[HSE06] TiWGe2Si2 (F222): average volume per atom = 14.5 Å³/atom
[BEEF-vdW] Rh2Sn3Pb (Fmm2): average volume per atom = 21.4 Å³/atom
[HSEsol] GdSnN (P4/nmm), at 2 GPa: average volume per atom = 21.2 Å³/atom
[r²SCAN+rVV10] Ti3Rh2NiGaAl2 (Amm2): average volume per atom = 14.4 Å³/atom